| compound | space group | system | functional | result |
|---|---|---|---|---|
| Sn2GeSeTe2 | P3m1 | neutral Ge vacancy, 24-atom cell, from the pure elements | LDA | defect formation enthalpy ΔHf 0.4 eV |
| tetragonal ordered PtCd0.5Zn0.5 | P4/mmm, tetragonal | (110)-oriented surface, t_film = 6.1 Å | LDA | work function Φ 4.8 eV |
| ZnS | P42/mnm | neutral S vacancy, 32-atom cell, S-rich | PET-OMat-S+D3(BJ) (machine-learned potential) | defect formation enthalpy ΔHf 3.6 eV |
| NiZn | - | (110) surface slab, approximately 8 Å thick | MS2 | density of states within about 0.2 eV of the Fermi energy 0.470 states/eV per atom |